WSSe (Pm), (001) plane strained biaxially by -2.4% by PET-MAD-S 1.6+D3(BJ) (machine-learned potential) → E_strain 19.37 meV atom⁻¹, mean in-plane stress σ∥ (positive = tensile) -6.772 GPa